Simulation summary

Sc4Ag4Al3In (Imm2) / DFT-LDA (remark: doubtful: it includes the strain energy of another functional's geometry) / ΔH_mix relative to ScAgIn (P-6m2) and ScAgAl (P-6m2) 2.371 meV per atom